Computed values

1. BaV10O15 (space group Cmce): r2SCAN+U (remark: the magnetic order is undecided) total magnetic moment per atom 0.00 Bohr magnetons per atom
2. Ti6MoCo5 (space group Immm): DFT (r2SCAN) bulk modulus 160 GPa
3. PbZrO<sub>4</sub> (space group P2/c): DFT (r2SCAN) density 7.64 g/cm3, signed distance to the hull of all other phases (positive above) 35 meV per atom, E<sub>coh</sub> 5.63 eV atom⁻¹
4. G-phase Ti<sub>6</sub>Co<sub>7</sub>Al<sub>16</sub>: PBEsol+DMFT at 600 K with a fixed double counting share of the density of states projected onto magnetic ions at the poorer gap edge in dynamical mean-field theory (0 if there is no gap or a wide band sets it) 0.00 %